Cl atom elimination from B(SiCl3)Cl2 upon gas-phase electron capture to leave the B(SiCl3)Cl⁻ anion
functional: B2GP-PLYP-D3(BJ)//ωB97X-D3(BJ)
remark: not checked against measurements; a ground state's spin is unsure
thermodynamic threshold (T = 0 K): 3.30 eV

gas-phase ion-pair formation e⁻ + Zn(OH)(Me-amd) → Zn(OH)⁻ + Me-amd⁺ (rearranged) + e⁻, Me-amd: N,N'-dimethylacetamidinato
functional: PBE0-D3(BJ)//ωB97X-D3(BJ)
remark: not checked against measurements
thermodynamic threshold (T = 0 K): 10.23 eV

gas-phase dissociative ionization e⁻ + TaCl2(OEt) → TaCl(OEt) + Cl⁺ + 2 e⁻
functional: PBE0-D3(BJ)//ωB97X-D3(BJ)
remark: not checked against measurements; a ground state's spin is unsure
thermodynamic threshold (T = 0 K): 17.73 eV

electron-induced dipolar dissociation of gaseous PH(OH) into PH⁺ and OH⁻
functional: CCSD(T)//ωB97X-D3(BJ)
remark: not checked against measurements
thermodynamic threshold (T = 0 K): 12.09 eV

gas-phase dissociative ionization e⁻ + HtBu-amd → CH3C(NH)NC(CH3)3⁺ (rearranged) + tBu + 2 e⁻, parent molecule: N,N'-di-tert-butylacetamidine
functional: B2GP-PLYP-D3(BJ)//ωB97X-D3(BJ)
remark: this method's mean absolute error is over its lab check's limit
thermodynamic threshold (T = 0 K): 8.46 eV

gas-phase dissociative electron attachment e⁻ + BF3(OMe2) → BF3⁻ + Me2O
functional: PBE0-D3(BJ)//ωB97X-D3(BJ)
remark: not checked against measurements
thermodynamic threshold (T = 0 K): 0.98 eV

the gas-phase ion-pair formation e⁻ + Mo(iPrCp)H → MoH⁺ + iPrCp⁻ + e⁻
functional: ωB97M-V//ωB97X-D3(BJ)
remark: not checked against measurements; a ground state's spin is unsure
thermodynamic threshold (T = 0 K): 8.89 eV

the gas-phase dissociative electron attachment e⁻ + AlEt3 → AlEt2⁻ + C2H5
functional: B2GP-PLYP-D3(BJ)//ωB97X-D3(BJ)
remark: not checked against measurements
thermodynamic threshold (T = 0 K): 2.30 eV